With ωB97M-V/C-PCM//B3LYP-D4, we obtain for the acid hydrolysis of the Si–F bond in Si(SiH₃)₃–F (a cluster model of halogen-etched silicon) by H₃O⁺ in aqueous solution (1 further explicit water, etchant at 1 mol/L, direct path with no adduct) (remark: this method missed its lab check; no saddle was found, so a constrained structure stands in for it; with so few waters the separated reactants lie too high, so the etchant seems too reactive) a Gibbs energy of the transition state relative to the separated reactants (Si-O forms, Si-F breaks and H transfer, 25 °C) of 101.6 kJ/mol.